First-principles data

With PBE0-D3(BJ)/SMD//B3LYP-D4, we obtain for the aqueous cleavage of the Si-O bond of Si(OH)2-O in the ring Si(OH)2O(Si(OH)2O)3 (a cluster model of SiO2) by acid hydrolysis with H3O⁺ (3 extra explicit H2O, [etchant] = 1 M, associative alternative to the lowest pathway found) (remark: this method missed its lab check; probably too high, as the hydronium must stay beside the bond) a Gibbs energy of activation at 25 °C taken as the largest increase from the reactants or any preceding minimum of 83.2 kJ/mol. Calculations on the aqueous cleavage of the Si-F bond of Si(OSiH3)2(OH)-F (a cluster model of fluorinated SiO2) by water (in pure water, 3 extra waters treated explicitly, associative pathway other than the most favorable one found) with LC-ωPBE-D3(BJ)/SMD//B3LYP-D4 (remark: this method missed its lab check) yield a Gibbs energy of activation at 25 °C taken as the largest increase from the reactants or any preceding minimum of 73.4 kJ/mol. Calculations on the aqueous cleavage of the Si-Ge bond of SiH2(GeH3)-GeH3 (a cluster model of SiGe) by water (helped by H3PO4) (3 further explicit waters, etchant at 1 mol/L, direct path with no adduct) with PBE0-D3(BJ)/SMD//B3LYP-D4 (remark: this method missed its lab check; ωB97M-V's barriers for Ge and SiGe are far above those from measured etch rates) yield a Gibbs energy of activation at 25 °C taken as the largest increase from the reactants or any preceding minimum of 134.4 kJ/mol and a log10 of the pseudo-first-order Eyring rate constant per bond in s⁻¹ at 25 °C and 1 mol/L etchant of -10.8. Calculations on the aqueous oxidation of the Si-Si bond of Si(SiH3)2(OH)-SiH3 (a cluster model of silicon) by ClO⁻ (3 further explicit waters, etchant at 1 mol/L, multistep oxidation) with r²SCAN-D4/SMD//B3LYP-D4 (remark: this method missed its lab check) yield a Gibbs energy of activation at 25 °C taken as the largest increase from the reactants or any preceding minimum of 35.6 kJ/mol and a log10 of the pseudo-first-order Eyring rate constant per bond in s⁻¹ at 25 °C and 1 mol/L etchant of 6.6. With ωB97M-V/SMD//B3LYP-D4, we obtain for Br2-mediated oxidation of the silicon model compound SiH(SiH3)2–H at the Si–H bond in aqueous solution (single-step oxidation in 1 M etchant, 3 extra water molecules treated explicitly) (remark: this method missed its lab check; rough, as its top isn't a saddle) a Gibbs energy of activation at 25 °C taken as the largest increase from the reactants or any preceding minimum of 42.7 kJ/mol, a log10 of the pseudo-first-order Eyring rate constant per bond in s⁻¹ at 25 °C and 1 mol/L etchant of 5.3 and a log10 k_Eyring (second order, per bond, k in L mol⁻¹ s⁻¹, dilute limit, 25 °C) of 5.3. With r²SCAN-D4/SMD//B3LYP-D4, we obtain for the breaking of the Ga-O bond in a cluster model of Ga2O3, Ga(OH)2(H2O)-OGa(OH)2(H2O), on reaction with H3PO4 in the aqueous phase (3 additional explicit waters, etchant concentration 1 mol L⁻¹, via initial coordination of the entering ligand to the metal, not the lowest route located) (remark: this method missed its lab check; the metal has fewer neighbors than in many solids, so may react far more easily than its film; the metal may hold too few waters; ωB97M-V's barriers on metals are below measured ones; forms with a further bridge, which can be much lower, were left out) a Gibbs energy of activation at 25 °C taken as the largest increase from the reactants or any preceding minimum of 30.2 kJ/mol. With r²SCAN-D4/SMD//B3LYP-D4, we obtain for Si–N bond cleavage by aqueous HF2⁻ in the silicon nitride cluster model SiF3-N(SiH3)2 (3 extra explicit H2O, [etchant] = 1 M, associative alternative to the lowest pathway found) (remark: this method missed its lab check; rough, as a constrained structure stands in for a saddle; ωB97M-V's Si-N barriers are far below those from measured etch rates) a Gibbs energy of activation at 25 °C taken as the largest increase from the reactants or any preceding minimum of 33.7 kJ/mol. Calculations on the aqueous oxidation of the Ge-H bond of Ge(GeH3)(OH)2-H (a cluster model of germanium) by HO2⁻ (3 further explicit waters, etchant at 1 mol/L, an alternative to the lowest path found, one-step oxidation) with ωB97M-V/C-PCM//B3LYP-D4 (remark: this method missed its lab check; probably too high, as this functional overestimates saddles with a long O-O bond; ωB97M-V's barriers for Ge and SiGe are far above those from measured etch rates) yield a Gibbs energy of activation at 25 °C taken as the largest increase from the reactants or any preceding minimum of 124.8 kJ/mol. With DLPNO-CCSD(T)/CBS//B3LYP-D4 plus ωB97M-V/SMD solvation, we obtain for the aqueous Si(OH)3-OSiH3 + HF + H3O⁺ reaction (Si–O cleavage, SiO2 cluster model) (3 more waters included explicitly, 1 mol dm⁻³ etchant with its components already associated, proceeds associatively) (remark: this method missed its lab check) a Gibbs energy of activation at 25 °C taken as the largest increase from the reactants or any preceding minimum of 70.0 kJ/mol and a per-bond log10 TST rate (rate in s⁻¹) for 1 M preassociated etchant at T = 25 °C of 0.5. Calculations on the HF-facilitated splitting of the Si–N linkage of Si(NHSiH3)3-NH2 (a molecular model of silicon nitride) by water in aqueous media (3 additional explicit water molecules, 1 M etchant, associative mechanism) with PBE0-D3(BJ)/SMD//B3LYP-D4 (remark: this method missed its lab check; ωB97M-V's Si-N barriers are far below those from measured etch rates) yield a ΔG‡ at 25 °C (maximum rise in G from the reactants or any prior on- or off-path minimum) of 78.2 kJ/mol and a log10 of the pseudo-first-order Eyring rate constant per bond in s⁻¹ at 25 °C and 1 mol/L etchant of -0.9. With r²SCAN-D4/SMD//B3LYP-D4, we obtain for the acidic hydrolysis of Si(NHSiH3)2(OH)-OSiH3 (a SiON cluster model) at the Si-O bond by H3O⁺ in aqueous solution (3 extra explicit H2O, [etchant] = 1 M, associative alternative to the lowest pathway found) (remark: this method missed its lab check) a Gibbs energy of activation at 25 °C taken as the largest increase from the reactants or any preceding minimum of 70.6 kJ/mol. With PBE0-D3(BJ)/SMD//B3LYP-D4, we obtain for the breaking of the Ge-O bond in a cluster model of GeO2, Ge(OH)3-OGe(OH)3, on reaction with H2PO4⁻ in the aqueous phase (3 additional explicit water molecules, 1 M etchant, associative mechanism) (remark: this method missed its lab check) a Gibbs energy of activation at 25 °C taken as the largest increase from the reactants or any preceding minimum of 43.2 kJ/mol and a log10 of the pseudo-first-order Eyring rate constant per bond in s⁻¹ at 25 °C and 1 mol/L etchant of 5.2. With ωB97M-V/C-PCM//B3LYP-D4, we obtain for the Si-Si oxidation step for SiGe in aqueous H2O2 (cluster model: SiH2(OH)-Si(SiH3)2GeH3) (3 additional explicit water molecules, 1 M etchant, stepwise oxidation) (remark: this method missed its lab check) a Gibbs energy of activation at 25 °C taken as the largest increase from the reactants or any preceding minimum of 86.1 kJ/mol and a log10 of the pseudo-first-order Eyring rate constant per bond in s⁻¹ at 25 °C and 1 mol/L etchant of -2.3. Calculations on the aqueous cleavage of the Si-O bond of SiH-O at a corner of the cage Si4O6, whose other corners bear H (a cluster model of hydrogen silsesquioxane) by acid hydrolysis with H3O⁺ (3 further explicit waters, etchant at 1 mol/L, associative path) with ωB97M-V/SMD//B3LYP-D4 (remark: this method missed its lab check; probably too high, as the hydronium must stay beside the bond) yield a Gibbs energy of activation at 25 °C taken as the largest increase from the reactants or any preceding minimum of 62.6 kJ/mol, a log10 of the pseudo-first-order Eyring rate constant per bond in s⁻¹ at 25 °C and 1 mol/L etchant of 1.8 and a log10 k_Eyring (second order, per bond, k in L mol⁻¹ s⁻¹, dilute limit, 25 °C) of 1.8. Calculations on rupture of the silicon–carbon bond of the low-k organosilicate model compound SiF3-CH3 by the OH⁻ anion in an aqueous medium (6 extra explicit H2O, [etchant] = 1 M, associative alternative to the lowest pathway found) with LC-ωPBE-D3(BJ)/SMD//B3LYP-D4 (remark: this method missed its lab check) yield a Gibbs energy of activation at 25 °C taken as the largest increase from the reactants or any preceding minimum of 139.6 kJ/mol. Calculations on neutral hydrolysis of the Si–O bond in the Zr silicate model cluster Si(OH)3-OZr(OH)3 in water (associative mechanism, in pure water, 3 extra water molecules treated explicitly) with LC-ωPBE-D3(BJ)/SMD//B3LYP-D4 (remark: this method missed its lab check; the metal has fewer neighbors than in many solids, so may react far more easily than its film; the metal may hold too few waters; forms with a further bridge, which can be much lower, were left out) yield a Gibbs energy of activation at 25 °C taken as the largest increase from the reactants or any preceding minimum of 74.4 kJ/mol and a log10 of the Eyring rate constant per bond (s⁻¹) in pure water at 25 °C of -0.2. Calculations on the aqueous cleavage of the Si-O bond of Si-OH at a corner of the cage Si4O6, whose other corners bear H (a cluster model of SiO2) by HF with H3O⁺ (3 more waters included explicitly, 1 mol dm⁻³ etchant with its components already associated, proceeds associatively) with ωB97M-V/C-PCM//B3LYP-D4 (remark: this method missed its lab check) yield a Gibbs energy of activation at 25 °C taken as the largest increase from the reactants or any preceding minimum of 67.0 kJ/mol and a per-bond log10 TST rate (rate in s⁻¹) for 1 M preassociated etchant at T = 25 °C of 1.1. With PBE0-D3(BJ)/SMD//B3LYP-D4, we obtain for the aqueous Si(OH)3-F + H3PO4 reaction (Si-F cleavage) (3 extra explicit H2O, [etchant] = 1 M, associative alternative to the lowest pathway found) (remark: this method missed its lab check) a Gibbs energy of activation at 25 °C taken as the largest increase from the reactants or any preceding minimum of 71.5 kJ/mol. With r²SCAN-D4/SMD//B3LYP-D4, we obtain for the aqueous cleavage of the Si-Ge bond of SiH(OH)2-GeH3 (a cluster model of SiGe) by HF (3 further explicit waters, etchant at 1 mol/L, associative path) (remark: this method missed its lab check; ωB97M-V's barriers for Ge and SiGe are far above those from measured etch rates) a Gibbs energy of activation at 25 °C taken as the largest increase from the reactants or any preceding minimum of 47.9 kJ/mol and a log10 of the pseudo-first-order Eyring rate constant per bond in s⁻¹ at 25 °C and 1 mol/L etchant of 4.4. With PBE0-D3(BJ)/SMD//B3LYP-D4, we obtain for H3O⁺-promoted Si–O hydrolysis of the PSG cluster model Si(OH)3-OPO(OH)2 in water (3 additional explicit water molecules, 1 M etchant, associative mechanism) (remark: this method missed its lab check; probably too high, as the hydronium must stay beside the bond) a Gibbs energy of activation at 25 °C taken as the largest increase from the reactants or any preceding minimum of 52.8 kJ/mol and a log10 of the pseudo-first-order Eyring rate constant per bond in s⁻¹ at 25 °C and 1 mol/L etchant of 3.5. Calculations on F⁻-induced Si–N bond scission in Si(NH2)3-NHSiF3 (a cluster representing silicon nitride) in water (3 additional explicit water molecules, 1 M etchant, associative mechanism) with ωB97M-V/C-PCM//B3LYP-D4 (remark: this method missed its lab check; ωB97M-V's Si-N barriers are far below those from measured etch rates) yield a Gibbs energy of activation at 25 °C taken as the largest increase from the reactants or any preceding minimum of 79.1 kJ/mol and a log10 of the pseudo-first-order Eyring rate constant per bond in s⁻¹ at 25 °C and 1 mol/L etchant of -1.1. With ωB97M-V/SMD//B3LYP-D4, we obtain for the aqueous cleavage of the Si-N bond of Si(OH)3-NHSiH3 (a cluster model of silicon nitride) by NH3 (3 further explicit waters, etchant at 1 mol/L, an alternative to the lowest path found, associative path) (remark: this method missed its lab check; ωB97M-V's Si-N barriers are far below those from measured etch rates) a Gibbs energy of activation at 25 °C taken as the largest increase from the reactants or any preceding minimum of 83.0 kJ/mol. With DLPNO-CCSD(T)/CBS//B3LYP-D4 plus ωB97M-V/SMD solvation, we obtain for Ge-Si bond breaking by F⁻(aq) in SiGe modeled as a GeH2(OH)-SiH3 cluster (3 additional explicit water molecules, 1 M etchant, associative mechanism) (remark: this method missed its lab check; ωB97M-V's barriers for Ge and SiGe are far above those from measured etch rates) a Gibbs energy of activation at 25 °C taken as the largest increase from the reactants or any preceding minimum of 157.5 kJ/mol and a log10 of the pseudo-first-order Eyring rate constant per bond in s⁻¹ at 25 °C and 1 mol/L etchant of -14.8. Calculations on the aqueous cleavage of the Si-F bond of Si(OSiH3)3-F (a cluster model of fluorinated SiO2) by OH⁻ (3 additional explicit water molecules, 1 M etchant, associative mechanism) with r²SCAN-D4/SMD//B3LYP-D4 (remark: this method missed its lab check; rough, as its top isn't a saddle) yield a Gibbs energy of activation at 25 °C taken as the largest increase from the reactants or any preceding minimum of 40.4 kJ/mol and a log10 of the pseudo-first-order Eyring rate constant per bond in s⁻¹ at 25 °C and 1 mol/L etchant of 5.7. With LC-ωPBE-D3(BJ)/SMD//B3LYP-D4, we obtain for the attack of H3PO4(aq) that breaks the Si–N bond of Si(NH2)(OH)2-NHSiH3 (a cluster representing silicon nitride) (3 additional explicit water molecules, 1 M etchant, associative mechanism) (remark: this method missed its lab check; probably overstates the barrier, as another protonated group would leave first; ωB97M-V's Si-N barriers are far below those from measured etch rates) a Gibbs energy of activation at 25 °C taken as the largest increase from the reactants or any preceding minimum of 26.3 kJ/mol and a log10 of the pseudo-first-order Eyring rate constant per bond in s⁻¹ at 25 °C and 1 mol/L etchant of 8.2. Calculations on the aqueous cleavage of the Si-N bond of Si(NH2)2F-NHSiH3 (a cluster model of silicon nitride) by HF2⁻ (4 further explicit waters, etchant at 1 mol/L, associative path) with ωB97M-V/SMD//B3LYP-D4 (remark: this method missed its lab check; probably overstates the barrier, as another protonated group would leave first; another path, with a much lower barrier, may be taken instead; ωB97M-V's Si-N barriers are far below those from measured etch rates) yield a Gibbs energy of activation at 25 °C taken as the largest increase from the reactants or any preceding minimum of 46.8 kJ/mol and a log10 of the pseudo-first-order Eyring rate constant per bond in s⁻¹ at 25 °C and 1 mol/L etchant of 4.6. Calculations on the aqueous reaction of the OH⁻ ion with TaO(OH)2-NHTaO(OH)2 (a model cluster for the oxidised surface of tantalum nitride) that breaks the Ta–N bond (3 extra explicit H2O, [etchant] = 1 M, hydrolysis pathway) with r²SCAN-D4/SMD//B3LYP-D4 (remark: this method missed its lab check; the metal has fewer neighbors than in many solids, so may react far more easily than its film; the metal may hold too few waters; ωB97M-V's barriers on metals are below measured ones; forms with a further bridge, which can be much lower, were left out) yield a Gibbs energy of activation at 25 °C taken as the largest increase from the reactants or any preceding minimum of 28.4 kJ/mol and a log10 of the pseudo-first-order Eyring rate constant per bond in s⁻¹ at 25 °C and 1 mol/L etchant of 7.8. Calculations on the aqueous cleavage of the Si-N bond of SiH(OH)2-NHSiH3 (a cluster model of silicon nitride) by HF with H3O⁺ (3 further explicit waters, etchant at 1 mol/L, its parts already together, associative path) with DLPNO-CCSD(T)/CBS//B3LYP-D4 plus ωB97M-V/SMD solvation (remark: this method missed its lab check; ωB97M-V's Si-N barriers are far below those from measured etch rates) yield a Gibbs energy of activation at 25 °C taken as the largest increase from the reactants or any preceding minimum of 27.8 kJ/mol and a per-bond log10 TST rate (rate in s⁻¹) for 1 M preassociated etchant at T = 25 °C of 7.9. Calculations on Al-O bond breaking by Cl⁻(aq) in Al2O3 modeled as an Al(OH)2(H2O)-OAl(OH)2(H2O) cluster (3 extra explicit H2O, [etchant] = 1 M, incoming ligand coordinates to the metal first) with LC-ωPBE-D3(BJ)/SMD//B3LYP-D4 (remark: this method missed its lab check; the metal has fewer neighbors than in many solids, so may react far more easily than its film; the metal may hold too few waters; ωB97M-V's barriers on metals are below measured ones; forms with a further bridge, which can be much lower, were left out) yield a Gibbs energy of activation at 25 °C taken as the largest increase from the reactants or any preceding minimum of 42.1 kJ/mol and a log10 of the pseudo-first-order Eyring rate constant per bond in s⁻¹ at 25 °C and 1 mol/L etchant of 5.4. Calculations on Si(CH3)(OH)2–OSi(OH)3 + H3PO4 (aqueous Si–O cleavage, low-k organosilicate cluster model) (1 M etchant plus 3 more explicit water molecules, associative channel, second alternative to the lowest channel identified) with PBE0-D3(BJ)/SMD//B3LYP-D4 (remark: this method missed its lab check) yield a Gibbs energy of activation at 25 °C taken as the largest increase from the reactants or any preceding minimum of 92.6 kJ/mol. Calculations on the Si(OH)3-NH2 + H2O reaction in aqueous solution (Si–N cleavage, silicon nitride cluster model) (associative mechanism, in pure water, 2 extra water molecules treated explicitly) with ωB97M-V/C-PCM//B3LYP-D4 (remark: this method missed its lab check; ωB97M-V's Si-N barriers are far below those from measured etch rates) yield a Gibbs energy of activation at 25 °C taken as the largest increase from the reactants or any preceding minimum of 63.8 kJ/mol and a log10 of the Eyring rate constant per bond (s⁻¹) in pure water at 25 °C of 1.6. Calculations on Si–N bond cleavage by aqueous NH2O⁻ in the silicon nitride cluster model Si(NH2)2F-NHSiH3 (3 additional explicit water molecules, 1 M etchant, associative mechanism) with LC-ωPBE-D3(BJ)/SMD//B3LYP-D4 (remark: this method missed its lab check; probably overstates the barrier, as another protonated group would leave first; ωB97M-V's Si-N barriers are far below those from measured etch rates) yield a ΔG‡ at 25 °C (maximum rise in G from the reactants or any prior on- or off-path minimum) of 62.2 kJ/mol and a log10 of the pseudo-first-order Eyring rate constant per bond in s⁻¹ at 25 °C and 1 mol/L etchant of 1.9.